Calculated properties

Formula  Symmetry  Case  Method  Remark  Dipole moment per step-edge period μ_step (positive for a work function decrease) [D]
Co  No. 225  [010] step on the (100) surface, no reconstruction, monolayer-high, from the (401) vicinal surface with 6.9 Å wide terraces  LDA on rescaled PBEsol geometries  such dipoles came out smaller than the few measured ones  0.167